Computed values

At the HSE level, a pair made of a Cl-for-O substitution and a Hf-for-Al substitution ($\mathrm{Cl_{O}}$–$\mathrm{Hf_{Al}}$) in sapphire (Al$_{2}$O$_{3}$) (remark: Cl_O–Hf_Al(0) is lower with its parts further apart) shows an association energy (neutral pair from neutral constituents, energy released on pairing) of 1.37 eV.
At the PBE0 level, a pair made of a Ca-for-Zr substitution and a N-for-O substitution ($\mathrm{Ca_{Zr}}$–$\mathrm{N_{O}}$) in monoclinic O$_{2}$Zr (remark: the host may rearrange around Ca_Zr–N_O(0)) shows an association energy ($\mathrm{Ca_{Zr}}^{-2}$ + $\mathrm{N_{O}}^{+2}$ → ($\mathrm{Ca_{Zr}}$-$\mathrm{N_{O}}$)$^{0}$, energy released on pairing) of 1.27 eV.
At the HSE level, a pair made of a Sr-for-La substitution and a Sr-for-La substitution ($\mathrm{Sr_{La}}$–$\mathrm{Sr_{La}}$) in rhombohedral perovskite AlLaO$_{3}$ shows an association energy (E$_{F}$ = E$_{v}$ + E$_{g}$/2, energy released on pairing) of -0.12 eV and an association energy (n-type limit, E$_{F}$ = E$_{c}$, energy released on pairing) of -0.12 eV.
According to r²SCAN, a pair made of a F-for-O substitution and a N-for-O substitution ($\mathrm{F_{O}}$–$\mathrm{N_{O}}$) in α-quartz O$_{2}$Si [P3$_{2}$21, no. 154] has an association energy ($\mathrm{F_{O}}^{-1}$ + $\mathrm{N_{O}}^{-1}$ → ($\mathrm{F_{O}}$-$\mathrm{N_{O}}$)$^{-2}$, energy released on pairing) of -0.64 eV.
According to r²SCAN, a pair made of a Zr-for-Ga substitution and an O monovacancy ($\mathrm{Zr_{Ga}}$–$\mathrm{V_{O}}$) in beta-Ga$_{2}$O$_{3}$ [C2/m, no. 12] has an association energy ($\mathrm{Zr_{Ga}}^{+1}$ + $\mathrm{V_{O}}^{0}$ → ($\mathrm{Zr_{Ga}}$-$\mathrm{V_{O}}$)$^{+1}$, energy released on pairing) of -0.49 eV.
At the r²SCAN level, F on O's site next to F on O's site in ZrSiO4 [I41/amd] (remark: the host may rearrange around F_O–F_O(-1); the host may rearrange around F_O(-1)) shows an association energy ($\mathrm{F_{O}}^{-1}$ + $\mathrm{F_{O}}^{0}$ → ($\mathrm{F_{O}}$-$\mathrm{F_{O}}$)$^{-1}$, energy released on pairing) of 0.77 eV.
At the HSE level, a pair made of a C-for-N substitution and an O-on-N antisite defect ($\mathrm{C_{N}}$–$\mathrm{O_{N}}$) in sinoite (N$_{2}$OSi$_{2}$) shows an association energy (p-type limit, E$_{F}$ = E$_{v}$, energy released on pairing) of 0.00 eV.
At the r²SCAN level, a pair made of a Ba-for-Hf substitution and a C-for-O substitution ($\mathrm{Ba_{Hf}}$–$\mathrm{C_{O}}$) in m-HfO$_{2}$ (remark: Ba_Hf–C_O(-2) is lower with its parts further apart) shows an association energy ($\mathrm{Ba_{Hf}}^{-2}$ + $\mathrm{C_{O}}^{0}$ → ($\mathrm{Ba_{Hf}}$-$\mathrm{C_{O}}$)$^{-2}$, energy released on pairing) of 1.49 eV.
According to PBE0, a pair made of a P-for-Ge substitution and an Y-for-Ge substitution ($\mathrm{P_{Ge}}$–$\mathrm{Y_{Ge}}$) in α-quartz GeO$_{2}$ [P3$_{1}$21, no. 152] (remark: the host may rearrange around P_Ge–Y_Ge(+2); Y_Ge can rearrange into a lower defect; the host may rearrange around Y_Ge(+1)) has an association energy ($\mathrm{P_{Ge}}^{+1}$ + $\mathrm{Y_{Ge}}^{+1}$ → ($\mathrm{P_{Ge}}$-$\mathrm{Y_{Ge}}$)$^{+2}$, energy released on pairing) of 0.31 eV.